Calculated properties

According to B2GP-PLYP-D3(BJ)//ωB97X-D3(BJ), the gas-phase dissociation HfCp(OH) → Hf(OH) + Cp (remark: not checked against measurements) has a ΔE_diss(0 K) of 4.42 eV.